Calculations on Bi₄PbIn₄(301) (I4/m, no. 87) with RPBE (remark: relaxed again to a volume 8% larger than its try's) yield a DFT (RPBE) adsorption energy for H* of 0.34 eV, a DFT-RPBE OH adsorption energy of 0.29 eV and a RPBE adsorption energy of H relative to that of OH of 0.05 eV.